cubic rhenium trioxide in Pm-3m (uniaxial strain ∥ [111]: +1.5%, transverse dimensions constant) was studied in LDA (VWN), where its mean density of states in a window of roughly ±0.2 eV centred on E_F equals 0.223 states/eV per atom and its Fermi velocity averaged over the Fermi surface equals 8.589 10⁵ m/s.

V3Mo2 in R-3m was studied in mBEEF, where its mean density of states in a window of roughly ±0.2 eV centred on E_F equals 0.792 states/eV per atom.

VFeBi in P6_3/mmc was studied in PBEsol+SOC, where its mean density of states in a window of roughly ±0.2 eV centred on E_F equals 1.379 states/eV per atom and its maximum on-site orbital magnetic moment (absolute value) equals 0.046 Bohr magnetons.

Within PBEsol, Rh5Ni in P4/mmm (uniaxial strain ∥ [001]: +2%, transverse dimensions constant) is found to have a mean density of states in a window of roughly ±0.2 eV centred on E_F of 1.522 states/eV per atom, an energy difference ΔE with respect to the unstrained lattice of 6.608 meV atom⁻¹ and a uniaxial stress σ (positive in tension) of 7.637 GPa.

AuCu3-type YTl3 was studied in PBEsol, where its mean density of states in a window of roughly ±0.2 eV centred on E_F equals 0.505 states/eV per atom, its Fermi velocity averaged over the Fermi surface equals 6.865 10⁵ m/s, its arithmetic mean of the Voigt and Reuss shear moduli equals 20.94 GPa, its Young's modulus E in the Hill approximation equals 56.00 GPa, its C11 equals 78.75 GPa and its C12 equals 46.75 GPa.

Within r2SCAN+D3(BJ)-ATM+SOC, YAg2Zn2 in I4/mmm (-2.4% isotropic strain within the (110) plane) is found to have a mean density of states in a window of roughly ±0.2 eV centred on E_F of 0.499 states/eV per atom.

Fe2Pt in Cmmm (fixed Fe2Co cell) was studied in WC, where its mean density of states in a window of roughly ±0.2 eV centred on E_F equals 1.084 states/eV per atom, its spin polarization near the Fermi level equals -31.42 % and its largest single-site spin moment (m_max) equals 2.526 Bohr magnetons.

Y3Au2Ga in P4/mmm was studied in PBEsol, where its mean density of states in a window of roughly ±0.2 eV centred on E_F equals 0.604 states/eV per atom, its arithmetic mean of the Voigt and Reuss shear moduli equals 35.08 GPa, its Young's modulus E in the Hill approximation equals 92.73 GPa, its C11 equals 124.1 GPa, its C12 equals 65.49 GPa and its C13 equals 70.35 GPa.

SrCaPt3Zn in R3m (uniaxially strained by +1.5% along [1-100]) was studied in LDA (VWN), where its mean density of states in a window of roughly ±0.2 eV centred on E_F equals 0.295 states/eV per atom.

Within revTPSS, Ta3Ag in Cmmm is found to have a mean density of states in a window of roughly ±0.2 eV centred on E_F of 0.808 states/eV per atom and a Fermi velocity averaged over the Fermi surface of 3.949 10⁵ m/s.

Within HSE06, W4Nb3 in I4/mmm is found to have a mean density of states in a window of roughly ±0.2 eV centred on E_F of 0.508 states/eV per atom.

ZrTa3C4 in Cmmm was studied in optB88-vdW, where its mean density of states in a window of roughly ±0.2 eV centred on E_F equals 0.301 states/eV per atom.

Within PBEsol, Ta2Mo3Ni in R-3m is found to have a mean density of states in a window of roughly ±0.2 eV centred on E_F of 1.205 states/eV per atom, an arithmetic mean of the Voigt and Reuss shear moduli of 76.93 GPa, a Young's modulus E in the Hill approximation of 209.0 GPa, a C11 of 369.2 GPa, a C12 of 219.7 GPa and a C13 of 156.8 GPa.

TaPt2 in Cmcm (uniaxially strained by -1.5% along [100]) was studied in HSE06, where its mean density of states in a window of roughly ±0.2 eV centred on E_F equals 0.279 states/eV per atom, its energy difference ΔE with respect to the unstrained lattice equals 4.770 meV atom⁻¹ and its uniaxial stress σ (positive in tension) equals -6.080 GPa.

SnGe5Si2 in Cmm2 was studied in rVV10, where its mean density of states in a window of roughly ±0.2 eV centred on E_F equals 0.048 states/eV per atom.

SrAg5 in P6/mmm (biaxially strained by +3% in the (11-20) plane, cell otherwise fixed) was studied in LAK, where its mean density of states in a window of roughly ±0.2 eV centred on E_F equals 0.403 states/eV per atom.